r²SCAN predicts that monoclinic YScAl2N4 [P2/m] (+2.4% biaxial strain in the (001) plane) has an energy relative to the unstrained cell of 18.80 meV/atom and a mean in-plane stress, positive in tension of 11.60 GPa.

PBEsol gives hexagonal Zr2CuZn6 [P6/mmm] (on the lattice of Zr2AgZn6) a resistivity at 300 K of 39.4 μΩ cm.

HSE06 gives trigonal BaCaCu2Zn2 [P-3m1] (on the lattice of BaCaAg2Zn2) a density of states within about 0.2 eV of the Fermi level of 0.535 states/eV per atom.

PET-OMAD-S (machine-learned potential) predicts that tetragonal Zr2Si2TeSe [P4mm] (+2% biaxial strain in the (110) plane) has a volume of 20.1 Å³ per atom.

PET-OMat-S (machine-learned potential) gives trigonal CsLaSe2 [P-3m1] a shear modulus (Hill average) of 14.87 GPa, a Young's modulus (Hill average) of 38.14 GPa, an elastic constant C11 of 53.53 GPa, an elastic constant C12 of 20.32 GPa, an elastic constant C13 of 14.78 GPa and an elastic constant C33 of 56.10 GPa.

LDA gives orthorhombic Co2CuAl3 [Cmmm] a density of states within about 0.2 eV of the Fermi level of 0.588 states/eV per atom.

PBEsol gives tetragonal Cd4Co [I4/m] a lowest optical phonon at the zone centre (negative if imaginary) of 57.91 cm⁻¹.

PBEsol gives MgCdHgSe3 [P-4m2] a bulk modulus of 50 GPa.

HSE06 gives tetragonal Pb4ZnS3Se2 [I4mm] a formation energy of -0.54 eV per atom.

HISS gives hexagonal VPdGe [P-62m] (remark: not the ground state) a density of states within about 0.2 eV of the Fermi level of 0.337 states/eV per atom, a spin polarisation near the Fermi level of 20.04 % and a largest spin moment on one atom of 2.394 μB.

PBEsol predicts that 3R-AgAlO2 (at 1.5 GPa) has a lowest optical phonon at the zone centre (negative if imaginary) of 99.22 cm⁻¹, a mean lattice thermal conductivity at 300 K of 47.83 W/(m K), a lattice thermal conductivity across the c axis at 300 K of 50.99 W/(m K), a lattice thermal conductivity along the c axis at 300 K of 41.51 W/(m K) and a mean lattice thermal conductivity at 300 K with a single isotope of each element of 48.42 W/(m K).

DD-PBE0 gives tetragonal TiO2 [I-4] (on the lattice of GeO2) a calculated smallest direct gap of 6.996 eV. As measured, unstrained TiO2 (anatase, I41/amd) has a smallest direct gap of 3.5 eV.

HSEsol gives orthorhombic TiVW2 [Cmmm] a volume of 14.9 Å³ per atom.

HSE06 predicts that wolframite-type MgWO4 [P2/c] has a calculated smallest direct gap of 5.040 eV. In the lab, MgWO4 (P2/c) shows a band gap of 4.06 eV (wolframite, direct, optical absorption).

HSEsol predicts that hexagonal ScPd2Zn3 [P6/mmm] has a volume of 15.8 Å³ per atom.

r²SCAN+D3(BJ) gives rhombohedral CuScAl4O8 [R3m] a formation energy of -2.99 eV per atom.

HSE06 predicts that MgCN2 [R-3m] (+2.25% shear strain between [11-20] and [1-100]) has a calculated band gap of 5.11 eV.

r²SCAN gives ScIn2GaN4 [C2/m] (-1.5% biaxial strain in the (010) plane) a lattice constant a of 10.42 Å, a lattice constant b of 3.227 Å, a lattice constant c of 5.461 Å, a density of 7.349 g/cm³, a mean distance to the nearest neighbour of 2.195 Å and a shortest distance from Ga to its first shell of neighbours of 2.171 Å.

HSE06 gives monoclinic W4Nb3Mo [Cm] (+1.5% biaxial strain in the (001) plane, other dimensions held) a density of states within about 0.2 eV of the Fermi level of 0.436 states/eV per atom, an energy relative to the unstrained cell of 13.27 meV/atom and a mean in-plane stress, positive in tension of 8.296 GPa.

HSE06 gives hexagonal Mo6GeSi2 [P-62m] a volume of 14.6 Å³ per atom.

HISS predicts that rhombohedral Sn5S2Se2Te [R3m] has a volume of 27.8 Å³ per atom.

LDA predicts that monoclinic In3GaTeS3 [Pm] (+0.5% biaxial strain in the (001) plane) (remark: doubtful: it relaxed to a cell whose proportions differ from the given one's by over 8%) has an energy relative to the unstrained cell of 0.205 meV/atom and a mean in-plane stress, positive in tension of 0.367 GPa.

r²SCAN predicts that tetragonal Rh2CuSi [P4/mmm] has a volume of 12.6 Å³ per atom.

PET-MAD-S 1.6 (machine-learned potential) gives rhombohedral LaScSe2 [R3m] a volume of 24.5 Å³ per atom.

HSEsol gives tetragonal Rh4NiPtAl6 [I4/mmm] a calculated band gap of 0.00 eV.

MACE-MPA-0 (machine-learned potential) predicts that cubic TiRhCuAl [F-43m] has a shear modulus (Hill average) of 45.74 GPa, a Young's modulus (Hill average) of 125.7 GPa, an elastic constant C11 of 184.8 GPa, an elastic constant C12 of 156.5 GPa, an elastic constant C44 of 94.84 GPa and a Poisson's ratio (Hill average) of 0.374.

AM05 gives hexagonal SrZn3Ag2 [P6/mmm] a density of states within about 0.2 eV of the Fermi level of 0.481 states/eV per atom.

HSE06 predicts that hexagonal TaRh3 [P63/mmc] has a lowest optical phonon at the zone centre (negative if imaginary) of 105.7 cm⁻¹.

HSE06+D3(BJ) predicts that monoclinic HfZrSe2Te2 [Cm] (-3% biaxial strain in the (100) plane) has a calculated band gap of 0.00 eV.

PBEsol predicts that tetragonal Sr2MgBN3 [P4/mmm] has a volume of 15.5 Å³ per atom.

r²SCAN predicts that orthorhombic Mg2CdSe2Te [Cmc21] has a static dielectric constant of 8.0.

HSE06 predicts that Li3N [Pm-3m] (-2% uniaxial strain along [001]) has a calculated smallest direct gap of 2.559 eV.